Formula, System, Theory, Remark, "log10 of the site-normalized net reaction rate in s⁻¹ at 150 °C, with competing channels neglected", "log10 of the site-normalized net reaction rate in s⁻¹ at 250 °C, with competing channels neglected", "log10 of the site-normalized net reaction rate in s⁻¹ at 350 °C, with competing channels neglected", "log10 of the site-normalized net reaction rate in s⁻¹ at 450 °C, with competing channels neglected"
pristine TiN(100), "reaction MoCp2H2 → C10H11Mo* + H* (by C-H scission, with the H going to the surface's N; MoCp2H2 = bis(cyclopentadienyl)dihydridomolybdenum), in-plane cell area 1.16 nm², pressure of the gas 10 Pa", transition-state theory on optB88-vdW//r2SCAN+rVV10, "r2SCAN+rVV10 missed its lab check on sticking probabilities; a higher saddle may lie on the way; crowded by its periodic images; the adsorbed molecule has a nearly broken bond; the product can fall back, so it assumes a further step that takes 1 s; with estimated vibrations", -12.9, -10.3, -8.5, -7.4